First-principles data

B<sub>2</sub>MgO<sub>6</sub>Ti [R-3], neutral Mg antisite on the Ti site (Mg<sub>Ti</sub>), pure-element reservoirs, 40-atom supercell | PET-OMat-S (machine-learned potential) | formation energy: 5.3 eV
molybdenite (moly disulfide) [P6<sub>3</sub>/mmc], neutral missing Mo atom (V<sub>Mo</sub>), biaxially strained by +1.5% in the (0001) plane, supercell of 24 atoms, sulfur-rich | LDA (remark: doubtful: it includes the strain energy of another functional's geometry) | formation energy: 3.8 eV
wulfenite (lead molybdenum oxide), neutral Mo self-interstitial (Mo<sub>i</sub>), pure-element reservoirs, 24-atom supercell | PBEsol | formation energy: 2.0 eV
HgNa<sub>6</sub>Sb [P-6m2], neutral O interstitial (O<sub>i</sub>), pure-element reservoirs, 24-atom supercell | MACE-MPA-0 (machine-learned potential) | formation energy: -3.9 eV
fluorite-type CoSi2 [Fm-3m], neutral Co-on-Si antisite, 24-atom cell, Si-rich | SevenNet-l3i5 (machine-learned potential) | formation energy: 2.8 eV
Hf2SnSiO8 [I-4m2], neutral Sn-on-Hf antisite (4-fold site), 48-atom cell, from the pure elements | r²SCAN (remark: doubtful: it includes the strain energy of another functional's geometry) | formation energy: 6.3 eV
GeLi<sub>2</sub>O<sub>6</sub>Te [R3], neutral missing Te atom (V<sub>Te</sub>), pure-element reservoirs, 40-atom supercell | LDA (remark: doubtful: it includes the strain energy of another functional's geometry) | formation energy: 13.7 eV
Al<sub>4</sub>CuRu [I422], neutral Ru antisite on the Cu site (Ru<sub>Cu</sub>), pure-element reservoirs, 24-atom supercell | PET-OMAD-S (machine-learned potential) | formation energy: -0.3 eV
C<sub>3</sub>GeSi<sub>4</sub> [P-43m], neutral Si antisite on the Ge site (Si<sub>Ge</sub>), pure-element reservoirs, 32-atom supercell | PBE+D3(BJ) (remark: doubtful: it includes the strain energy of another functional's geometry) | formation energy: -0.4 eV
Al<sub>2</sub>AsGa<sub>4</sub>P<sub>5</sub> [Pmm2], neutral Ga antisite on the P site (Ga<sub>P</sub>) (site 5 of 5), pure-element reservoirs, 48-atom supercell | MACE-MPA-0+D3(BJ) (machine-learned potential) | formation energy: 2.0 eV
Cl<sub>3</sub>La<sub>2</sub>N [Ibam], neutral Cl self-interstitial (Cl<sub>i</sub>), pure-element reservoirs, 24-atom supercell | PBEsol | formation energy: 0.6 eV
rock-salt lanthanum monoselenide, neutral La self-interstitial (La<sub>i</sub>), Se-rich limit, 32-atom supercell | PET-OMat-S (machine-learned potential) | formation energy: 9.0 eV
ordered Ge<sub>0.5</sub>SiSn<sub>0.5</sub>C [P3m1], neutral Si antisite on the Sn site (Si<sub>Sn</sub>), pure-element reservoirs, 24-atom supercell | PBEsol | formation energy: -1.1 eV
ordered ZnS<sub>0.5</sub>Se<sub>0.5</sub> [P-4m2], neutral Zn self-interstitial (Zn<sub>i</sub>), pure-element reservoirs, 32-atom supercell | LDA (remark: doubtful: it includes the strain energy of another functional's geometry) | formation energy: 2.6 eV
HfN<sub>3</sub>Ti<sub>2</sub> [I4/mmm], neutral missing N atom (V<sub>N</sub>) (next to 4 Hf and 2 Ti), pure-element reservoirs, 30-atom supercell | r²SCAN | formation energy: 3.7 eV
ordered Pd<sub>3</sub>Zn<sub>0.5</sub>Hg<sub>0.5</sub> [P-6m2], neutral Zn antisite on the Pd site (Zn<sub>Pd</sub>) (site 1 of 2), pure-element reservoirs, 24-atom supercell | r²SCAN (remark: doubtful: it includes the strain energy of another functional's geometry) | formation energy: -1.0 eV
Sn3SiO8 [Cmmm], neutral O vacancy (next to 3 Sn), 24-atom cell, from the pure elements | MACE-MPA-0 (machine-learned potential) | formation energy: 4.5 eV
CdLi<sub>2</sub>O<sub>4</sub>Si [C2/m], neutral missing Li atom (V<sub>Li</sub>), -2.4% biaxial epitaxial strain on (001) (ordered-phase indexing), 24-atom simulation cell, elemental phases as reference | MACE-MPA-0 (machine-learned potential) | formation energy: 3.2 eV
ordered Ga<sub>0.75</sub>Al<sub>0.25</sub>As [P3m1], neutral missing Al atom (V<sub>Al</sub>), pure-element reservoirs, 32-atom supercell | MACE-MPA-0+D3(BJ) (machine-learned potential) | formation energy: 3.4 eV
S<sub>4</sub>SnZr [Pc], neutral Sn antisite on the Zr site (Sn<sub>Zr</sub>), pure-element reservoirs, 24-atom supercell | PET-MAD-S 1.6 (machine-learned potential) | formation energy: 4.7 eV
Al<sub>9</sub>Nb<sub>3</sub>Ti<sub>4</sub> [P4/mmm], neutral missing Al atom (V<sub>Al</sub>) (next to 8 Al and 4 Ti), pure-element reservoirs, 32-atom supercell | r²SCAN | formation energy: 1.4 eV
β-niobium subnitride, neutral missing Nb atom (V<sub>Nb</sub>), N-rich limit, 27-atom supercell | PBE | formation energy: 1.4 eV
AgAuO [Cmme], neutral Au-on-Ag antisite, 24-atom cell, from the pure elements | PBEsol | formation energy: 0.4 eV
La4Y2O9 [P-1], neutral Y vacancy, 30-atom cell, from the pure elements | PBEsol | formation energy: 12.4 eV